DFT results

When orthorhombic Ge1 Hf1 Si2 Ti2 Zr3 (space group Amm2) is calculated with HSE (remark: doubtful: it includes the strain energy of another functional's geometry), the energy of mixing from Zr3Ti3GeSi2 and Zr3Hf3GeSi2 in the P-62m structure is 7.583 meV/atom.